{"formula": "bixbyite indium oxide", "sg": "Ia-3", "case": "iron incorporated on the indium sublattice, charge +1, spin 2, on the In site with 6 O at a mean 2.19 Å, about C2 symmetry, nucleus: In with 6 O at 2.16 to 2.32 Å, 3.81 Å from the atom with the most spin, mean of 2 alike", "xc": "HSE", "¹¹⁵In nuclear quadrupole coupling constant [MHz]": 187, "quadrupolar asymmetry parameter ηQ": 0.47, "N↑ − N↓ in the atom's Voronoi cell [electrons]": 0.003, "spin-up minus spin-down s occupation in the atom's PAW sphere [electrons]": 0.002, "Np↑ − Np↓ in the atom's PAW sphere [electrons]": 0.002}
{"formula": "IGZO", "sg": "P2/m", "case": "oxygen self-interstitial, Ga and Zn ordered in rows, charge +1, spin 1/2, about Cs symmetry, nucleus: In with 6 O at 2.16 to 2.24 Å, 4.64 Å from the atom with the most spin", "xc": "r2SCAN on HSE06 geometries", "remark": "the state is in doubt", "¹¹⁵In nuclear quadrupole coupling constant [MHz]": 179, "N↑ − N↓ in the atom's Voronoi cell [electrons]": -0.001}